Computed values

With PBEsol, we obtain for interstitial F in a stack of monoclinic HfO2(001) between TiN(111) electrodes (1.3 Å from the electrode's outer plane at interface 1, 6.3×10¹³ per cm²) (remark: one site in one model; not checked against measurements) an E_f at the electrode's EF (F2 molecule reference) of -4.23 eV.